First-principles data

compound	space group	system	method	remark	result
SbP3N4	Cm	-	PET-OMat-S (machine-learned potential)	-	cell volume per atom 16 Å3/atom
GeAs2Te4	R-3m	-	evGW0@r2SCAN	doubtful	theoretical direct band gap 0.335 eV
Zr6NiGe2	P-62m	-	SevenNet-l3i5 (machine-learned potential)	-	min. optical phonon freq. at Γ (imag. as negative) 94.43 cm⁻¹
BaCuZn2	R-3m	-	PBEsol	-	mean density of states in a window of roughly ±0.2 eV centred on EF 0.670 states/eV per atom; avg. Fermi velocity vF 5.078 10⁵ m/s; ΔE (vs. Cmcm phase) 15.72 meV/atom
Fe2Co7	P-62m	-	PET-OMat-S (machine-learned potential)	-	min. optical phonon freq. at Γ (imag. as negative) -106.0 cm⁻¹
GdScO3	P63/mmc	-	MACE-MPA-0 (machine-learned potential)	-	isotropic shear modulus μ (Hill approximation) 64.77 GPa; E_Hill 168.7 GPa; C11 223.1 GPa; C12 109.2 GPa; C13 102.7 GPa; C33 206.1 GPa
ZnP2	R3m	ε_biax = -1% in the (11-20) plane	PBEsol	-	mean density of states in a window of roughly ±0.2 eV centred on EF 0.306 states/eV per atom; avg. Fermi velocity vF 9.824 10⁵ m/s; strain energy Es 1.674 meV/atom; avg. in-plane stress (+ = tension) -1.677 GPa
Mo2SbTe3	P-3m1	-	r2SCAN+rVV10	doubtful: two programs disagree under rev-vdW-DF2	formation energy from the elements 0.2 eV per atom
C2H6Hg2O6Te2	C2/c	at a pressure of 6 GPa	HSE06+D3	-	theoretical bandgap 2.9 eV
CuSnSi2O6	R-3	-	EV93	-	mean density of states in a window of roughly ±0.4 eV centred on EF 0.266 states/eV per atom
ordered Ta0.75Nb0.25Ru	I4/mmm	-	r2SCAN	-	mean density of states in a window of roughly ±0.2 eV centred on EF 0.767 states/eV per atom
Ba4PTe2Br	I4/mmm	-	r2SCAN	-	C13 12.32 GPa; C33 52.61 GPa; C44 11.81 GPa; Poisson's ratio from the Hill-averaged bulk and shear moduli 0.260; longitudinal sound velocity vl (polycrystalline) 3.361 km/s; transverse wave speed cT in a polycrystalline solid 1.915 km/s
ordered In0.4Al0.6As0.6P0.4	Imm2	-	OFR2	-	direction-averaged hole mass mh (harmonic mean) 0.234 m_0
Nb15Co	Cmmm	-1.6% uniaxial strain along [010]	r2SCAN	-	maximum distance from Nb to its first-shell neighbors 3.333 Å; average lateral strain 0.743 %
Na2ScInCl6	R3	-	PBEsol	-	lattice parameter a 7.087 Å; c-axis length 36.44 Å; ρ_calc 2.631 g/cm³; mean distance to the closest neighbouring atom 2.597 Å; minimum first-shell coordination distance d_min of Na 2.710 Å; maximum distance from Na to its first-shell neighbors 2.938 Å
ordered In0.4Ga0.6P0.8As0.2	Cm	-	HSE06	-	formation energy from the elements -0.4 eV per atom
MnPt7	I4/mmm	-	MACE-MPA-0 (machine-learned potential)	-	min. optical phonon freq. at Γ (imag. as negative) 72.55 cm⁻¹
BaZrAs2	P63/mmc	-	vdW-DF2	-	mean density of states in a window of roughly ±0.2 eV centred on EF 0.184 states/eV per atom
PbZnSe2	I-42d	-	r2SCAN	-	ρ_calc 6.552 g/cm³; mean distance to the closest neighbouring atom 2.592 Å; lattice parameter a 6.967 Å; c-axis length 8.991 Å; ⟨d⟩ from the Se site to its 2 NNs 2.456 Å
Sc4SiGeO10	I-4m2	+4.5% shear strain between [110] and [001]	WC	-	theoretical direct band gap 2.586 eV
Ta3Ti2W3	Immm	-1.6% uniaxial deformation along [001]	BLYP	-	mean density of states in a window of roughly ±0.2 eV centred on EF 1.094 states/eV per atom
Mg2HfGeO6	R3	+1.2% uniaxial deformation along [0001]	PBEsol	-	cell volume per atom 11 Å3/atom
Co3RuAg6Cu6	Pm	+0.5% uniaxial deformation along [100]	PBEsol	-	cell volume per atom 13 Å3/atom
NiTi2Ge2	C2/m	-	PBEsol	-	cell volume per atom 15 Å3/atom